Calculated properties

According to DFT (PBEsol), TcOsAl2 [P4/nmm] has a ρ(300 K) for 8 nm × 8 nm wire of 34.9 micro-ohm cm. According to DFT (PBEsol), Ti3Mo2Zn [P-3m1] has a ρ(300 K) for 8 nm × 8 nm wire of 58.0 micro-ohm cm. At the DFT (PBEsol) level, V2TcRu [Fm-3m] shows a ρ(300 K) for 8 nm × 8 nm wire of 44.3 micro-ohm cm. At the DFT (PBEsol) level, Li2MgPt4Zn [P4/mmm] shows a ρ(300 K) for 8 nm × 8 nm wire of 15.9 micro-ohm cm. According to DFT (PBEsol), Ba2MgCd3 [R-3m] has a ρ(300 K) for 8 nm × 8 nm wire of 96.9 micro-ohm cm. According to DFT (PBEsol), YNi2P2 [I4/mmm] has a ρ(300 K) for 8 nm × 8 nm wire of 25.2 micro-ohm cm. According to DFT (PBEsol), Li5MgSi2 [P-4m2] has a ρ(300 K) for 8 nm × 8 nm wire of 33.5 micro-ohm cm. At the DFT (PBEsol) level, CaYTe2 [P4/mmm] shows a ρ(300 K) for 8 nm × 8 nm wire of 37.0 micro-ohm cm.